Computed values

formula & symmetry & system & theory & result \\
\hline
rhombohedral BiCsNaTl & R3m, No. 160 & - & HSE06 hybrid DFT & computed minimum direct energy gap 1.056 eV \\
monoclinic C$_{12}$H$_{16}$CdN$_{2}$S$_{8}$ & C2/m, No. 12 & biaxially strained by +1.6% in the (010) plane & DSH & computed minimum direct energy gap 3.692 eV \\
orthorhombic aluminium tetraoxycarbide & Cmc2$_{1}$, No. 36 & - & HSE06@PBE & computed minimum direct energy gap 5.292 eV \\
AuCd2GaS4 & I-42m & - & HSE06 hybrid DFT & computed minimum direct energy gap 1.445 eV; directionally averaged hole effective mass (harmonic mean) 0.525 mₑ \\